H interstitial in amorphous In-Ga-Zn-O (In:Ga:Zn = 1:4:1), 174-atom sample no. 7, Fermi level at the conduction band minimum, against ½H2
functional: HISS
remark: a learned potential made the glass; not checked against measurements
site-minimum formation energy, charge +1: -0.45 eV
ΔE_f(q = -1) at the lowest-energy site, with q = -1 limited to the hydride: -0.47 eV

missing oxygen atom in amorphous In-Ga-Zn oxide with In, Ga and Zn in the atomic ratio 4:2:3, 168-atom sample no. 4, Fermi level at the conduction band minimum, against ½O2
functional: HSE06 (relaxed in HSE06)
remark: a learned potential made the glass; not checked against measurements
site-minimum formation energy, charge +2: 1.95 eV
site-minimum formation energy, charge 0: 2.52 eV

H interstitial in amorphous In-Ga-Zn-O (In:Ga:Zn = 2:1:3), 162-atom sample no. 1, Fermi level at the conduction band minimum, against ½H2
functional: DD-PBE0
remark: a learned potential made the glass; not checked against measurements; includes a lasting rearrangement of the glass
formation energy at the energetically preferred site for a hydroxyl beside a pair of trapped electrons, net charge -1: 0.11 eV

missing oxygen atom in amorphous In-Ga-Zn oxide with In, Ga and Zn in the atomic ratio 5:1:3, 168-atom sample no. 4, Fermi level at the conduction band minimum, against ½O2
functional: HSE06
remark: a learned potential made the glass; not checked against measurements
site-minimum formation energy, charge 0: 2.59 eV